Q: What does PW91 give for VC [Fm-3m] (on the lattice of TaC)?
A: The net moment is 0.00 μB/atom.

Task: estimate the optB88-vdW+U result for EuBi3 [P4/mmm].
Answer: net moment 0.00 μB/atom

Task: estimate the PBE result for Fe2Ni5 [Immm].
Answer: net moment 1.22 μB/atom

Task: estimate the r2SCAN result for MoCrO4 [Cmm2].
Answer: net moment 0.00 μB/atom